DFT results

transition-state theory on rev-vdW-DF2//r²SCAN+rVV10 gives the reaction O-H* + MoF6 → O-MoF5* + HF on a-WO3 surface (4.1 OH nm⁻²) representing the native oxide of tungsten (1.46 nm² cell, gas at 10 Pa) (remark: this method missed its lab check on sticking probabilities; an upper limit; one patch of a glass that a learned potential made; with estimated vibrations) an Arrhenius activation energy of the reaction from the adsorbed state at 250 °C of 0.85 eV, a log10 k_fwd (k_fwd in s⁻¹, adsorbed reactant) at 250 °C of 2.6 and a base-10 logarithm of the reactive sticking coefficient, 250 °C of -10.1.
ωB97X-D3(BJ) gives gaseous Zr(O)H⁻ (singlet, anion of: hydridooxozirconium) a harmonic normal-mode frequency no. 1 of 3 counted from the lowest of 498 cm^-1, a harmonic normal-mode frequency no. 2 of 3 counted from the lowest of 934 cm^-1 and a harmonic normal-mode frequency no. 3 of 3 counted from the lowest of 1455 cm^-1.
rev-vdW-DF2 predicts that Al/Co-terminated CoAl(110) with adsorbed C2H5 has a Bader charge on the adsorbate (net) of -0.59 e, a ΔWF on adsorption, 0.91 nm² per adsorbate of -0.50 eV and a maximum harmonic vibrational wavenumber of the adsorbate of 2986 cm^-1.
LAK ΔSCF on r²SCAN geometries predicts that an O atom (of a hydroxyl; neighbours Ga at 1.88 Å (which has 4 O), Zn at 1.99 Å (3 O); H at 0.983 Å; 0.98 Å from the defect) at an O vacancy holding two H (charge +2; as one H on metal and a hydroxyl; the missing O was bonded to 2 In and 2 Zn; nearest metals Zn at 1.8 Å, In at 2.1 Å, In at 2.4 Å, Zn at 3.0 Å and Ga at 3.4 Å) in amorphous In-Ga-Zn-O (In:Ga:Zn = 1:1:2) (remark: a learned potential made the glass; without the cell's charged background, about 0.2 eV higher per unit of positive charge) has an EB(O 1s) − ⟨EB(O 1s, defect-free film)⟩ of 1.60 eV.
PBE0-D3(BJ)/SMD//B3LYP-D4 predicts that HF + GeHF2(GeH3) → GeHF3 + GeH4 (in water) (undissociated molecules at 1 mol/L in pure water, no explicit solvent) (remark: checked against only a few measurements; the continuum hydrates HF too weakly) has a free-energy change ΔG from reactants to products at 25 °C of -16.2 kJ/mol.
r²SCAN+rVV10//rev-vdW-DF2 predicts that the surface reaction SiH3F_ads → SiH3_ads + F_ads on C54-type TiSi2(131) terminated by both Si and Ti atoms (axis convention a < b < c) (remark: the same calculation in rev-vdW-DF2 missed its lab check) has a barrier height from the adsorbed reactant to the transition state of 0.30 eV and a transition-state energy referenced to the vapor-phase reactant of -1.11 eV.
scalar-relativistic r²SCAN gives an isolated pair of neutral Sb and Bi atoms (lowest electronic state found, the interaction energy over the bare nuclei's repulsion) (remark: not checked against measurements; lacks spin-orbit coupling, which matters here) a screening function χ at an internuclear separation of 2 Å of 9.97e-05, a screening function χ at an internuclear separation of 2.2 Å of -2.78e-05 and a screening function χ at an internuclear separation of 2.4 Å of -8.68e-05.
DFT (PBEsol) predicts that randomly placed interstitial N atoms in RuAl in Pm-3m (6.1 per 100 lattice sites) has a typical nearest-neighbour N–N separation of 3.85 angstrom, a typical nearest-neighbor distance from N to Al of 1.84 angstrom, a typical nearest-neighbor distance from N to Ru of 2.08 angstrom, a typical nearest-neighbour Al–Al separation of 2.92 angstrom, a typical nearest-neighbor distance from Al to Ru of 2.55 angstrom and a typical nearest-neighbour Ru–Ru separation of 2.94 angstrom.